First-principles data

- La<sub>2</sub>CH<sub>2</sub> (space group I-4m2, tetragonal): r2SCAN (remark: without LO-TO splitting) highest Γ-point phonon frequency 1223 cm⁻¹
- Eu<sub>2</sub>Fe<sub>15</sub>Ga<sub>2</sub>C<sub>3</sub> (space group R-3m, rhombohedral): PBE+U volume per atom 13 Å^3/atom
- La<sub>2</sub>Pd<sub>2</sub>Pb (space group P4/mbm, tetragonal): PBEsol (remark: without LO-TO splitting) highest Γ-point phonon frequency 149 cm⁻¹
- MgTeO (space group R3, rhombohedral): r2SCAN (remark: doubtful: it includes the strain energy of another functional's geometry) formation energy from the elements -1.4 eV per atom